Task: estimate the r2SCAN+rVV10 result for the Th3Sn2S3(110) surface (I4/mmm).
Answer: work function 3.28 eV